Calculated properties

Q: What does GGA-PBE give for HfNbTi2O8 (space group P422, tetragonal)?
A: The highest spin magnetic moment among all atomic sites is 0.590 Bohr magnetons.

Q: What does PBE+U give for V3In2O8 (space group P4bm, tetragonal)?
A: The highest spin magnetic moment among all atomic sites is 1.030 Bohr magnetons.

Q: What does r²SCAN give for MnS (space group Cmc21) (on the lattice of MnSe)?
A: The highest spin magnetic moment among all atomic sites is 4.371 Bohr magnetons.
In experiments on unstrained MnS (α, Fm-3m), the ordered moment is 5 μB (for Mn, 4.2 K).

Q: What does LDA give for TaVS5 (space group Pm, monoclinic) (at 1 gigapascals) (remark: doubtful)?
A: The highest spin magnetic moment among all atomic sites is 0.001 Bohr magnetons.

Q: What does PBE+U give for Ag2Cr3SbO8 (space group R-3m, rhombohedral)?
A: The highest spin magnetic moment among all atomic sites is 3.010 Bohr magnetons.

Task: estimate the GGA-PBEsol result for CdMnSe2 (space group C2/m, monoclinic) (+1% biaxial strain parallel to (010), zero out-of-plane strain).
Answer: highest spin magnetic moment among all atomic sites 4.167 Bohr magnetons, ΔE vs. the undeformed cell 1.994 meV/atom and average in-plane stress (tensile positive) 1.630 GPa

Q: What does GGA-PBEsol give for CsMoIn2F6 (space group Fm-3m, cubic)?
A: The highest spin magnetic moment among all atomic sites is 2.408 Bohr magnetons.

Q: What does GGA-PBE give for Fe2Au7Cu19 (space group P4mm, tetragonal)?
A: The highest spin magnetic moment among all atomic sites is 2.840 Bohr magnetons.

Q: What does HSE give for Cr2BiBr2I (space group Pmm2, orthorhombic)?
A: The highest spin magnetic moment among all atomic sites is 3.769 Bohr magnetons.

Q: What does GGA-PBEsol give for Bi2FeGaO6 (space group R3, rhombohedral)?
A: The highest spin magnetic moment among all atomic sites is 3.924 Bohr magnetons.

Q: What does PBE+U give for Gd3AuCu2 (space group Fd-3m, cubic)?
A: The highest spin magnetic moment among all atomic sites is 7.090 Bohr magnetons.

Task: estimate the LDA (VWN) result for EuAl2 (space group Fd-3m).
Answer: highest spin magnetic moment among all atomic sites 6.704 Bohr magnetons